Calculations on CdAl4P4Te in R3m with BEEF-vdW yield a volume of 23 A^3/atom.
Calculations on La2PtPdP2 in #187 (-1% biaxial strain in the (0001) plane) with PBEsol yield a lowest optical phonon frequency at Γ (imaginary shown as negative) of 30.18 cm⁻¹.
With PBEsol, we obtain for wolframite indium orthotantalate (-0.5% biaxial strain in the (001) plane) a strain energy per atom of 0.547 meV/atom and a mean biaxial stress (tension positive) of -1.458 GPa.
With PBEsol, we obtain for MgTi2Sn in #123 a Debye temperature from elastic constants of 411.6 K.
Calculations on Nd2Ni2GeSi in P-6m2 with HSE06 yield a magnetization M of 1.2 μ_B/atom.
With HSE06, we obtain for ScInGaN3 in #156 (at 3 GPa) a calculated min. direct gap of 3.000 eV.
Calculations on Hf2TaC2 in R-3m (on the lattice of Hf2ZrC2) with optB88-vdW yield a calculated band gap of 0.0 eV.
With r2SCAN, we obtain for MgZn2S3 in Pmn21 (remark: without LO-TO splitting) a highest phonon wavenumber at q = 0 (without LO–TO splitting) of 381 cm⁻¹.
With HSE06, we obtain for La5Ag in #123 (+1% biaxial strain in the (110) plane) a DOS within ~0.2 eV of EF of 1.390 states/eV per atom, a strain energy per atom of 0.908 meV/atom and a mean biaxial stress (tension positive) of 0.352 GPa.
With r2SCAN+rVV10+SOC, we obtain for RuRh2Al3 in P4/mmm a volume of 13 A^3/atom.
With MACE-MPA-0 (machine-learned potential), we obtain for tetragonal Fe2B in I4/mcm (at 8 GPa) a lowest optical phonon frequency at Γ (imaginary shown as negative) of 87.44 cm⁻¹.
Calculations on ordered Mg0.5Cd0.5S in #8 with HSE06 yield a volume of 24 A^3/atom.
With LDA, we obtain for Y2CBr2 in R-3m (+3.6% shear strain between [11-20] and [0001]) a lowest optical phonon frequency at Γ (imaginary shown as negative) of 80.27 cm⁻¹.
With PET-OMat-S (machine-learned potential), we obtain for zinc-blende boron monophosphide in #216 (-1% biaxial strain in the (110) plane) a strain energy per atom of 2.885 meV/atom and a mean biaxial stress (tension positive) of -4.052 GPa.
Calculations on ZrFe4Pd in F-43m with OFR2 yield a magnetization M of 1.4 μ_B/atom.
With PBEsol, we obtain for Be2Cd2ZnHgS6 in #8 (remark: without LO-TO splitting) a highest phonon wavenumber at q = 0 (without LO–TO splitting) of 599 cm⁻¹.